DFT results

formula & case & theory & remark & quadrupole coupling C_Q of ¹⁷O [MHz] \\
\hline
a-InGaZnO$_4$ (low density, 4.75 g/cc) & O atom (bonded to 1 Ga and 2 Zn; 3.33 Å from the defect) at an O vacancy holding two H (charge 0; as two H on metals; the missing O was bonded to 1 Ga and 2 Zn; nearest metals Ga at 1.8 Å, Zn at 2.0 Å, Zn at 2.8 Å, In at 2.9 Å and Ga at 3.7 Å) & HSE06 on r²SCAN geometries & such values missed their lab check; a learned potential made the glass & 4.70 \\